First-principles data

Calculations on Ba2Si3O6(TeO3)2 (P213) with DD-r2SCANH with spin-orbit coupling yield a calculated band gap E$_g$ of 6.3 eV.

Calculations on Zn$_4$Hg$_3$Se$_7$ (No. 173) with HSE06 yield a calculated band gap E$_g$ of 1.2 eV.

Calculations on Th$_6$Rb$_{12}$Se$_{19}$ (No. 2) with HSE06 yield a calculated band gap E$_g$ of 2.6 eV.

With HSE06, we obtain for Ba2Sn (Fm-3m) a calculated band gap E$_g$ of 0.5 eV.

Calculations on NbMgLi$_5$P$_4$ (No. 111) with HSE06 yield a calculated band gap E$_g$ of 1.5 eV.

Calculations on BiLiS$_2$ (No. 227) with HSEsol yield a calculated band gap E$_g$ of 2.4 eV.

Calculations on Bi2GeO5 (Cmc21) with HSE06 yield a calculated band gap E$_g$ of 3.8 eV. In the lab, Bi2GeO5 (orthorhombic, Cmc21) shows an optical gap of 3.35 eV (powder, nanostructure, from absorption edge near 370 nm, nanosheet microflowers, UV-vis diffuse reflectance).

Calculations on IrThSb (No. 186) with HSE06 yield a calculated band gap E$_g$ of 0.0 eV.

Calculations on Ga$_2$BePt$_2$ (No. 164) with PBEsol yield a calculated band gap E$_g$ of 0.0 eV.

With r2SCAN+rVV10, we obtain for ordered CdSe$_{1.5}$S$_{0.5}$ (No. 7) a calculated band gap E$_g$ of 1.1 eV.

Calculations on HgAsP (I212121) with HSE06 yield a calculated band gap E$_g$ of 0.0 eV.

With r2SCAN+rVV10, we obtain for ordered Sr$_{0.5}$Ca$_{0.5}$O$_2$ (No. 5) a calculated band gap E$_g$ of 3.7 eV.